Calculations on H4 In3 Te4 Tl1 [P1, No. 1] with HISS yield a computed band gap of 1.70 eV. With AM05, we obtain for InGa3Al4Sb8 [R3m] (remark: doubtful: the gap is so narrow that the bands may be crossed or inverted) a computed lowest direct bandgap of 0.133 eV. Calculations on Ga1 H1 K1 P1 [P3m1, No. 156] with DFT-PBEsol (remark: without LO-TO splitting) yield a highest Γ-point phonon frequency of 1574 cm-1. Calculations on L12 VCo<sub>3</sub> with DFT-PBEsol yield a formation enthalpy of -0.22 eV per atom. Calculations on As3 Ba1 [C2/m, No. 12] ((001) plane strained biaxially by +0.8%) with DFT-PBEsol (remark: without LO-TO splitting) yield a highest Γ-point phonon frequency of 240 cm-1. Calculations on Ca6 S5 Se1 [C2/m, No. 12] (uniaxial strain ε = -1% along [100]) with evGW0@r2SCAN yield a computed band gap of 4.38 eV. Calculations on Cu1 Pd1 S4 V2 [P-3m1, No. 164] with PET-MAD-S 1.6 (machine-learned potential) yield an average volume per atom of 16.0 Å³ per atom. With CHGNet 0.3.0 (machine-learned potential), we obtain for Hf2 O8 Ti1 Zr1 [Cmm2, No. 35] ((001) plane strained biaxially by -1.2%) an energy relative to the unstrained structure of 3.717 meV/atom and a half-trace of the in-plane stress tensor (compression negative) of -4.002 GPa. With DFT-HSE06, we obtain for HfIrCu [Cmcm] a near-Fermi-level density of states (DOS, window half-width ≈ 0.2 eV) of 0.465 states/eV per atom. Calculations on BeZn3Se2Te2 [Pmm2] with DFT-r2SCAN yield a softest optical mode frequency at q = 0 (negative if unstable) of 51.33 cm-1, a mean high-frequency relative permittivity of 6.954 and a long-wavelength index of refraction (isotropic average) of 2.637. With DFT-PBEsol, we obtain for Ba2 O6 Pt1 Ti1 [Fm-3m, No. 225] an average volume per atom of 12.7 Å³ per atom. With DFT-r2SCAN, we obtain for H5 K1 Rb4 [R-3m, No. 166] a mass density of 2.452 g/cc, an average nearest-neighbor distance of 2.958 Å, a lattice parameter a of 4.194 Å, a lattice constant c of 51.48 Å and a mean distance d<sub>avg</sub> of the 6 nearest atoms from the Rb site of 2.987 Å.